First-principles data

HfTeH₂ in R3̄m, #166 by rVV10 → formation energy per atom -0.50 eV atom⁻¹
calcium rhodium arsenide (CaRhAs) in P6̄m2, #187 by rMS-RPBEl → formation energy per atom -0.80 eV atom⁻¹
RbAgBr2 in R-3m by PBEsol → formation energy per atom -1.08 eV atom⁻¹
SrMgO4 in C2 by r2SCAN+D3(BJ)-ATM → formation energy per atom -1.86 eV atom⁻¹
Mg₂HgZnTe₃S in Cm, #8 by vdW-DF2 → formation energy per atom -0.74 eV atom⁻¹
rubidium tantalum niobium oxide (Rb₂TaNbO₆) in Amm2, #38 by HSE06 (remark: doubtful: it includes the strain energy of another functional's geometry) → formation energy per atom -2.61 eV atom⁻¹
In6AlAsSb6 in Imm2 by r2SCAN → formation energy per atom -0.25 eV atom⁻¹
Ca2AlVO6 in Fm-3m by r2SCAN → formation energy per atom -3.15 eV atom⁻¹
Sr-Pt-Zn-Mg compound SrPt₂ZnMg in I4̄m2, #119 by HSE06 (remark: doubtful: it includes the strain energy of another functional's geometry) → formation energy per atom -0.81 eV atom⁻¹
BaBeAsH in P3m1, #156 by r2SCAN → formation energy per atom -0.83 eV atom⁻¹
Hf-Pd-Zn compound HfPd₆Zn in P4/mmm, #123 by r2SCAN+SOC → formation energy per atom -0.63 eV atom⁻¹
Ge₃Sn₁₁ in R3m, #160 by PBEsol → formation energy per atom 0.04 eV atom⁻¹
lithium yttrium lutetium phosphide (Li₆YLuP₄) in C2/m, #12 by HSE06 → formation energy per atom -1.13 eV atom⁻¹
W₂CrS₄Se₂ in P3m1, #156 by optB88-vdW (remark: doubtful: it includes the strain energy of another functional's geometry) → formation energy per atom -0.80 eV atom⁻¹
magnesium tin sulfide (MgSnS₂) in P6₃mc, #186 by r2SCAN+rVV10 → formation energy per atom -1.00 eV atom⁻¹
niobium phosphide (NbP₂) in C2/m, #12 by LDA → formation energy per atom -0.81 eV atom⁻¹
CsRb₂SbF₆ in R3, #146 by r2SCAN → formation energy per atom -2.79 eV atom⁻¹
magnesium chromium oxide (MgCrO₄) in P2₁/c, #14 by r2SCAN+rVV10 → formation energy per atom -2.16 eV atom⁻¹; vs experimental value: MgCrO4 (phase not stated): formation enthalpy -321.1 kcal/mol (298 K)
Cs3AgBr4 in Pm-3m by LDA → formation energy per atom -1.43 eV atom⁻¹
Rh-Cu-Mg compound RhCu₂Mg₃ in P4/mmm, #123 by r2SCAN → formation energy per atom -0.22 eV atom⁻¹
Mg₂SiO₄ in P3̄m1, #164 by PBEsol → formation energy per atom -2.83 eV atom⁻¹; vs experimental value: Mg2SiO4 (Pnma): formation enthalpy -512.6 kcal/mol (298 K)
mercury cadmium tin telluride (HgCd₂Sn₂Te₅) in Imm2, #44 by r2SCAN → formation energy per atom -0.29 eV atom⁻¹
In-Sn compound InSn in Pm3̄m, #221 by r2SCAN+SOC → formation energy per atom 0.14 eV atom⁻¹
Ta2W3Ni in R-3m by HSE06 (remark: doubtful: it includes the strain energy of another functional's geometry) → formation energy per atom 0.11 eV atom⁻¹
Hf2TiN in P63/mmc by MACE-MPA-0 (machine-learned potential) → formation energy per atom -0.90 eV atom⁻¹
B4NAs2Bi in I-4 by SevenNet-l3i5 (machine-learned potential) → formation energy per atom 0.35 eV atom⁻¹
thallium tin bromide (TlSnBr₃) in R3̄, #148 by rVV10 → formation energy per atom -1.04 eV atom⁻¹
Y-Pd-In-Al compound Y₃PdIn₂Al₃ in P6̄2m, #189 by SevenNet-l3i5 (machine-learned potential) → formation energy per atom -0.65 eV atom⁻¹
vanadium tantalum niobium carbide (V₃Ta₂NbC₆) in P4mm, #99 by AM05 (remark: doubtful: it includes the strain energy of another functional's geometry) → formation energy per atom -0.49 eV atom⁻¹
NaLuAs₂O₇ in C2, #5 by r2SCAN+D3(BJ) (remark: doubtful: it includes the strain energy of another functional's geometry) → formation energy per atom -2.17 eV atom⁻¹
Cu₂CdSnSSe₃ in Cm, #8 by r2SCAN → formation energy per atom -0.47 eV atom⁻¹
BeHg4Te5 in I-4 by HSE06 → formation energy per atom -0.31 eV atom⁻¹